When NbTa3Ge2C2 (P3m1) is calculated with DFT (r2SCAN), the perceptual lightness L* is 77, the a* is 1, the CIELAB b* (+ yellow, − blue) is 1 and the colour coordinate C* (CIELAB) is 1.

We ran DFT (r2SCAN) on Sn3PtCa3Ge2 (P-62m) and found that its C_abs/V of a small sphere in water (400–700 nm) is 14 μm²/μm³ and its C_abs/V of a small sphere in water (700–1350 nm) is 4.8 μm²/μm³.

When BaBPO5 (P3221) is calculated with DFT (r2SCAN), the G is 46.7 GPa, the Young's modulus of elasticity is 119 GPa, the transverse contraction ratio is 0.28, the D_calc is 4.18 g/cm^3, the bulk modulus is 87.9 GPa and the universal elastic anisotropy (AU) is 0.64.

When CuCoYGe2 (I-4m2) is calculated with DFT (r2SCAN), the interband ε2 at 0.5 eV is 21, the interband ε2 at 0.75 eV is 29, the interband ε2 at 1 eV is 26, the interband ε2 at 1.25 eV is 22, the interband ε2 at 1.5 eV is 20 and the interband ε2 at 2 eV is 17.

When BiRbCs2F6 (Fm-3m) is calculated with DFT (r2SCAN), the E above hull is 19 meV per atom, the E_coh is 3.79 eV/atom, the D_calc is 4.74 g/cm^3 and the formation energy with SOC is -2.764 eV/atom.

When VCdRbCl6 (C2) is calculated with r2SCAN+U+rVV10, the maximum sphere-projected spin moment is 1.75 Bohr magnetons.

When C9H14Br4 (P-1) is calculated with r2SCAN+rVV10, the effective hole mass along a direction tilted 19° from the normal to the a–b plane is 4.5 m₀, the hole mass mh at 20° off the b-axis is 19 m₀ and the m* of holes at 13° from the normal to (100) is 21 m₀.

When Pt2ZnO6 (P-31m) is calculated with DFT (r2SCAN), the ρλ along the worst axis is 51.1 ×10⁻¹⁶ Ω m² and the transport spin polarization is -100 %.

We ran GW (G₀W₀@r2SCAN) on CuYS2 (P2_12_12_1) and found that its Z(VBM) is 0.71 and its QP renormalization factor Z_CBM is 0.79.

We ran r2SCAN with spin–orbit coupling on C9H12N4O3 (P-1) and found that its valence-band spin splitting is 0.00 meV, its valence-band spin-splitting strength αv is 0.00 eV Å, its conduction-band spin splitting Δc is 0.00 meV and its coefficient α of the linear-in-k spin splitting in the conduction band is 0.00 eV Å.

We ran DFT (r2SCAN) on CuV2Te2O10 (P-1) and found that its bulk/shear modulus ratio is 1.44, its speed of sound (longitudinal) is 4.79 km s⁻¹, its shear wave velocity is 2.87 km s⁻¹, its mean sound speed is 3.18 km s⁻¹, its Debye temperature TD is 415 K and its amorphous limit of the lattice thermal conductivity is 1.1 W/m-K.

We ran r2SCAN+rVV10 on Sc5MgSb6 (C2/m) and found that its mean Bader charge on scandium atoms is 1.58 e, its mean Bader charge on magnesium atoms is 1.62 e and its mean Bader charge on antimony atoms is -1.59 e.

We ran DFT (r2SCAN) on Hf9Mo4Co (P63/mmc) and found that its average volume per atom is 19.5 Å³ per atom.

When Ti3VGa2N2 (P3m1) is calculated with DFT (r2SCAN), the ρλ along the worst axis is 53.3 ×10⁻¹⁶ Ω m².

When AlAuAg (I4mm) is calculated with DFT (r2SCAN), the theoretical band gap with SOC is 0.00 eV.

When the 119Sn Mössbauer parameters of Sn2IrRuSr (P4/nmm) is calculated with DFT (r2SCAN), the average Mössbauer isomer shift (IS) referenced to CaSnO3 or SnO2 is 1.63 mm/s.

We ran DFT (r2SCAN) on ZnPd4Ca2Si3 (P-4m2) and found that its hyperbolic bandwidth is 0.00 eV and its avg. Im ε_inter for λ from 800 to 2500 nm is 37.

When C7H17EuO11 (P-1) is calculated with r2SCAN+rVV10, the average volume per atom is 8.6 Å³ per atom.

When BiAu2BaSb (P4/nmm) is calculated with hybrid DFT (HSE06), the theoretical band gap is 0.00 eV.

We ran DFT (r2SCAN) on V4CoAuC2 (P-6m2) and found that its intraband plasma frequency is 2.60 eV, its root mean square (RMS) electron velocity on the Fermi surface is 2.04 ×10⁵ m/s, its ρ·λ is 17.3 ×10⁻¹⁶ Ω m², its ωp,min is 2.59 eV, its max. plasma freq. is 2.61 eV and its resistivity–mean free path product along the best axis is 15.9 ×10⁻¹⁶ Ω m².

When MoPr6O12 (R-3) is calculated with DFT (r2SCAN), the average volume per atom is 15.6 Å³ per atom.

We ran DFT (r2SCAN) on V4AgS8 (C2/m) and found that its intraband plasma frequency is 0.87 eV, its root mean square (RMS) electron velocity on the Fermi surface is 2.01 ×10⁵ m/s, its ρ·λ is 136 ×10⁻¹⁶ Ω m², its ωp,min is 0.58 eV, its max. plasma freq. is 1.04 eV and its resistivity–mean free path product along the best axis is 91.7 ×10⁻¹⁶ Ω m².

We ran DFT (r2SCAN) on Li7SbO6 (P1) and found that its me* is 0.69 m₀.

When Fe2Rh7Pt2 (P-1) is calculated with DFT (r2SCAN), the average volume per atom is 13.8 Å³ per atom.

We ran DFT (r2SCAN) on In2F3 (C2/m) and found that its effective electron mass at 11° to the c direction is 0.44 m₀, its me*[010] is 0.84 m₀ and its electron mass in a direction 11° away from the perpendicular to the b–c plane is 0.88 m₀.

We ran r2SCAN+U on Mn2YCaO6 (Pmc2_1) and found that its C44 is 52.9 GPa, its C55 is 114 GPa and its C66 is 95.8 GPa.

We ran DFT (r2SCAN) on ZnTi3C (Pm-3m) and found that its C11 is 362 GPa, its C12 is 59.2 GPa and its C44 is 98.5 GPa.

We ran r2SCAN+rVV10 shifted to the HSE06 gap on BiAgO2 (P2_1/m) and found that its 589 nm refractive index for polarization 11° off the c-axis is 2.48, its refractive index for 589 nm light polarised at an angle of 22° to the a-axis is 2.56 and its refractive index along the b axis at 589 nm is 2.65.

When Ga4Au2YSr (Amm2) is calculated with DFT (r2SCAN), the C44 is 39.5 GPa, the C55 is 45.5 GPa and the C66 is 63.3 GPa.

When C8H12Li2N2O13 (P2_1/m) is calculated with r2SCAN+rVV10, the ΔEf is -1.00 eV/atom.

We ran r2SCAN+U on ReCrRbO6 (C2) and found that its effective electron mass along a* is 3.6 m₀ and its me*[010] is 4.5 m₀.

When Pu2C2I (C2/c) is calculated with DFT (r2SCAN), the mean Pu Bader volume is 21.3 Å³, the mean C Bader volume is 13.0 Å³ and the mean I Bader volume is 36.7 Å³.